Computed values

compound  space group  case  method  remark  result
TaSi2  P6222  free-standing 0.44 nm thick (0001) film, 2 atomic layers, 300 K, current along [11-20]  PBEsol on rescaled r²SCAN geometries  not checked against measurements  ballistic electrical conductance per unit transverse length 4.01 G₀/nm; area-specific ballistic conductance G$_{bal}$/A 0.712 ×10¹⁵ S/m²; per-area ballistic conductance ratio (G/A)/(G/A)_bulk 1.90; conductivity ratio σ/σ$_{bulk}$ assuming equal, constant relaxation times 2.27
the gas-phase dissociative ionization e⁻ + C3F3 → CF2⁺ + C2F + 2 e⁻  -  parent molecule: trifluoropropargyl radical  r²SCAN-D4//ωB97X-D3(BJ)  not checked against measurements  thermochemical threshold at 0 K 15.45 eV
aqueous cleavage of the Si-Si bond of Si(OH)-Si at a corner of a ten-atom cage cut from silicon and capped with H, as on a (111) face (a cluster model of silicon) by water  -  associative pathway in pure water, 3 extra explicit H2O  ωB97M-V/C-PCM//B3LYP-D4  this method missed its lab check  Δ‡G at 25 °C (greatest increase from the reactants or any preceding local minimum) 113.6 kJ/mol; log10 of the pseudo-first-order Eyring rate constant per bond in s⁻¹ at 25 °C in pure water -7.1
near-interface oxygen vacancy at Al$_{2}$O$_{3}$/4H-SiC(0001)  -  0.8 Å into the amorphous Al2O3 from interface 1, the Si face, (0001), of 4H-SiC against Al2O3, at a site bonded to 1 Al + 1 Si  HSE  one site in one model  spin-only total magnetic moment of the supercell, charge state +1 1 Bohr magnetons; minimum cross-vacancy Si-Al distance, q = +1 3.48 Å; largest Hirshfeld atomic magnetic moment, on Si, in charge state +1 0.49 Bohr magnetons
SiO$_{2}$ film on the Si(001) substrate in model 2  -  Si atom (bonded to 1 F at 1.61 Å and 3 Si at 2.31 to 2.42 Å; bonded to the added F; 1.5 Å into the Si from the interface) at an O vacancy with added 2 F (charge 0; 0.4 Å into the amorphous SiO2 from the interface) in a stack  PBEsol ΔSCF on HSE06 geometries  atoms' shifts narrowly missed their lab check; one small model of the interface; the frozen core made Si's shifts 12% too large in test molecules  XPS binding-energy shift of Si 2p from the same atom's defect-free value -0.08 eV; Si 2p initial-state shift referenced to the same atom without the defect -0.14 eV; contribution of final-state screening to the silicon 2p XPS shift compared with the same atom without the defect 0.06 eV
low-density non-crystalline InGaZnO$_{4}$ (mass density 5.24 g/cm³)  -  O atom (bonded to 2 Ga and 1 Zn; 1.83 Å from the defect) at interstitial H (charge +1; as a hydroxyl; nearest metals In at 2.6 Å, Zn at 2.6 Å, Ga at 2.7 Å, In at 2.8 Å and Zn at 2.8 Å)  LAK on r²SCAN geometries  such values missed their lab check; a learned potential made the glass  ¹⁷O QCC (C_Q) 3.24 MHz
Si(110), with one H on each top Si atom, after adsorbing 4.8 HF per nm²  -  1.25 nm² cell  RPBE//r²SCAN+rVV10  a rebuilt layer, which a real surface needn't reach; r2SCAN+rVV10 missed its lab check on level shifts  E$_{vac}$(modified) − E$_{vac}$(unmodified), each relative to the potential deep in the slab 0.60 eV
ZnO (P63mc) with Al on 2.78% of the Zn sites (1.2×10²¹ cm⁻³)  -  periodic array of neutral dopants, at the undoped r2SCAN lattice, no spin-orbit coupling  LAK on r²SCAN geometries  the same calculation in HSE06 missed its lab check  Drude effective mass in the c direction of the dopant-free host with the same number of electrons in rigid bands 0.458 m0; optical effective mass perpendicular to the c axis (undoped host, rigid bands, same electron concentration) 0.475 m0